| formula | symmetry | system | theory | remark | result |
|---|---|---|---|---|---|
| Y3Sc4N7 | Immm | carbon replacing nitrogen (site 3 of 4), 1 in 14 | SOGGA11 | doubtful: the moment doesn't fit the electron count, so bands are partly filled on this k-mesh | total magnetic moment per cell 0.751 μ_B; largest single-site spin moment (m_max) 0.234 μ_B |
| ilmenite-type zinc metasilicate | - | platinum replacing zinc, 12.5% Pt | r2SCAN meta-GGA | - | total magnetic moment per cell 2 μ_B; largest single-site spin moment (m_max) 1.288 μ_B |
| FeRh2Se4 | P-1 | Au substituting for Fe, 1 in 4 | HSE06 hybrid DFT | doubtful: the moment doesn't fit the electron count, so bands are partly filled on this k-mesh | total magnetic moment per cell 3.999 μ_B; largest single-site spin moment (m_max) 3.460 μ_B |
| NaICl2 | P63/mmc | selenium replacing iodine, 1 in 8 | DFT-LDA | - | total magnetic moment per cell 1.001 μ_B; largest single-site spin moment (m_max) 0.459 μ_B |
| silicon dioxide (SiO2) | C2 | vanadium replacing silicon (site 4 of 4), 25% V | GGA-PBEsol | - | total magnetic moment per cell 1 μ_B; largest single-site spin moment (m_max) 0.755 μ_B |
| SrN6 | Fddd | oxygen replacing nitrogen (3-fold site), 1 in 36 | SCAN+rVV10 | - | total magnetic moment per cell 1 μ_B; largest single-site spin moment (m_max) 0.307 μ_B |
| Ba4NiO6 | R-3c | neutral Li interstitial, 44-atom cell | r2SCAN+rVV10 | - | total magnetic moment per cell 1 μ_B; largest single-site spin moment (m_max) 0.818 μ_B |
| anti-ReO3 cuprous nitride | - | vanadium replacing copper, 1 in 24 | r2SCAN meta-GGA | doubtful: the moment doesn't fit the electron count, so bands are partly filled on this k-mesh | total magnetic moment per cell 2.741 μ_B; largest single-site spin moment (m_max) 1.728 μ_B |
| In3Al2PSb4 | R3m | tin replacing antimony (site 2 of 4), 1 in 16 | GGA-PBEsol | doubtful: the moment doesn't fit the electron count, so bands are partly filled on this k-mesh | total magnetic moment per cell 0.620 μ_B; largest single-site spin moment (m_max) 0.096 μ_B |
| Ni7Au2 | P-31m | Pt substituting for Ni (next to 6 Au and 6 Ni), 1 in 21 | r2SCAN meta-GGA | doubtful | total magnetic moment per cell 14.84 μ_B |
| TiTa3Mn8 | P3m1 | V substituting for Ta (next to 12 Mn, 3 Ta and 1 Ti), 1 in 9 | GGA-PBEsol | doubtful | total magnetic moment per cell 0.000 μ_B |
| Ag2In2S3Te | C2 | arsenic replacing tellurium, 20% As | BEEF-vdW | - | total magnetic moment per cell 0.989 μ_B; largest single-site spin moment (m_max) 0.234 μ_B |
| MgP2 | Pna21 | neutral phosphorus monovacancy (site 2 of 2), 48-atom cell | DFT-LDA | - | total magnetic moment per cell 1 μ_B; largest single-site spin moment (m_max) 0.298 μ_B |
| orthorhombic vanadia | Pmmn | zinc replacing vanadium, 1 in 8 | r2SCAN+rVV10 | - | total magnetic moment per cell 3 μ_B; largest single-site spin moment (m_max) 1.562 μ_B |
| ilmenite LN | - | ruthenium replacing niobium, 1 in 8 | DFT-LDA | - | total magnetic moment per cell 3 μ_B; largest single-site spin moment (m_max) 1.772 μ_B |
| alpha-arsenic(III) telluride | C2/m | tungsten replacing arsenic (6-fold site), 1 in 12 | optB86b-vdW | doubtful: the moment doesn't fit the electron count, so bands are partly filled on this k-mesh | total magnetic moment per cell 2.749 μ_B; largest single-site spin moment (m_max) 1.546 μ_B |
| Ga3AlTeSe3 | P3m1 | neutral aluminum monovacancy (next to 1 Ga and 3 Te), 64-atom cell | GAM | doubtful: the moment doesn't fit the electron count, so bands are partly filled on this k-mesh | total magnetic moment per cell 0.594 μ_B; largest single-site spin moment (m_max) 0.103 μ_B |
| NaAgF4 | Fmmm | magnesium replacing sodium, 1 in 4 | MS2 | - | total magnetic moment per cell 1 μ_B; largest single-site spin moment (m_max) 0.199 μ_B |
| MgCd3Se2Te2 | P3m1 | neutral Mg vacancy (next to 3 Se and 1 Te), 48-atom cell | r2SCAN meta-GGA | doubtful: the moment doesn't fit the electron count, so bands are partly filled on this k-mesh | total magnetic moment per cell 1.117 μ_B; largest single-site spin moment (m_max) 0.160 μ_B |
| 4H-germanium | - | substitutional vanadium atom (site 2 of 2), 1 in 32 | r2SCAN meta-GGA | doubtful: the moment doesn't fit the electron count, so bands are partly filled on this k-mesh | total magnetic moment per cell 2.556 μ_B; largest single-site spin moment (m_max) 2.131 μ_B |
| Sr2AlNbO6 | Fm-3m | Se substituting for Nb, 1 in 4 | r2SCAN meta-GGA | - | total magnetic moment per cell 1 μ_B; largest single-site spin moment (m_max) 0.182 μ_B |
| Sc3In2AlN6 | Amm2 | Pb substituting for In (site 2 of 2), 25% Pb | OFR2 | doubtful | total magnetic moment per cell 0.333 μ_B; largest single-site spin moment (m_max) 0.075 μ_B |
| Hg3ZrSe2Cl6 | P21/c | neutral mercury monovacancy (site 2 of 2), 24-atom cell | rVV10 | - | total magnetic moment per cell 2 μ_B; largest single-site spin moment (m_max) 0.540 μ_B |
| CmSe2 | P4/nmm | bromine replacing selenium (8-fold site), 1 in 16 | HSE06 hybrid DFT | doubtful | total magnetic moment per cell 55.23 μ_B |
| Sc2In3N5 | R3m | neutral Sc vacancy (site 2 of 2), 30-atom cell | DFT-LDA | - | total magnetic moment per cell 3 μ_B; largest single-site spin moment (m_max) 0.762 μ_B |
| RbK2LaI6 | R3 | neutral K vacancy (site 1 of 2), 30-atom cell | r2SCAN meta-GGA | - | total magnetic moment per cell 1 μ_B; largest single-site spin moment (m_max) 0.155 μ_B |
| Ba3NiO4 | R-3c | selenium replacing nickel, 1 in 4 | r2SCAN+rVV10 | - | total magnetic moment per cell 6 μ_B; largest single-site spin moment (m_max) 1.399 μ_B |
| Mn2ZnC | R-3m | phosphorus replacing carbon, 1 in 7 | GGA-PBEsol | doubtful | total magnetic moment per cell 26.92 μ_B |
| Cd2Zn3S5 | Cm | neutral cadmium monovacancy (site 1 of 2), 30-atom cell | GGA-PBEsol | doubtful: the moment doesn't fit the electron count, so bands are partly filled on this k-mesh | total magnetic moment per cell 0.600 μ_B; largest single-site spin moment (m_max) 0.103 μ_B |
| BaNi4O8 | R-3m | manganese replacing nickel (site 1 of 2), 1 in 8 | r2SCAN meta-GGA | - | total magnetic moment per cell 6.836 μ_B; largest single-site spin moment (m_max) 2.786 μ_B |
| Co2Ge3O8 | C2/m | antimony replacing germanium (site 2 of 2), 1 in 6 | GGA-PBEsol | - | total magnetic moment per cell 11.03 μ_B; largest single-site spin moment (m_max) 2.365 μ_B |
| thortveitite-type scandium digermanate | C2/m | lead replacing scandium, 12.5% Pb | GGA-PBEsol | - | total magnetic moment per cell 1 μ_B; largest single-site spin moment (m_max) 0.179 μ_B |